First-principles data

## tetragonal MgKP [#129], (0 0 1) face
r2SCAN results
ionization potential: 2.00 eV